{"compound": "Y2GeN2", "space_group": "P4/nmm", "method": "r2SCAN+rVV10", "magnetic moment [μB per atom]": 0.00}